First-principles data

* bare θ-TaN(0001), ending in Ta, surface Ta atom (bonded to 6 N; 2.9 Å below the surface's top heavy atom; one of 12 alike): r2SCAN on r2SCAN+rVV10 geometries Bader charge of Ta (ground state) 1.64 e, Bader charge of Ta (with the core hole, counting its charge) 1.11 e